First-principles data

Compound	Space group	System	Theory	Remark	ΔEf [eV/atom]	measured
Nb3CN2	Amm2	-	r2SCAN	-	-1.04	-
rhombohedral Sb2Se3	R-3m	-	PBE+D3	-	-0.26	Sb2Se3 (Pnma): formation enthalpy -127.7 kJ/mol, or -0.2647 eV/atom (298 K)
Cd4HgS5	I-4m2	-	LDA	doubtful: it includes the strain energy of another functional's geometry	-0.55	-
ZrSSe	P3m1	-	LDA	doubtful: it includes the strain energy of another functional's geometry	-1.61	-
WAg	Cmme	-	MS2	doubtful: it includes the strain energy of another functional's geometry	0.34	-
TiCoGe	P-62m	-	PBEsol	-	-0.67	-
Li2BiNbS6	R-3	-	PET-OMat-S (machine-learned potential)	-	-0.54	-
InGa2PAs2	P3m1	-	PBEsol	-	-0.26	-
HgCdSTe	R3m	-	PBEsol	-	-0.30	-
Y2GeSiO7	Cm	-	PBE	-	-2.89	-
PbI2	-	2D form	r2SCAN	-	-0.92	-
Co3NiCu4	C2	-	PBEsol	-	0.13	-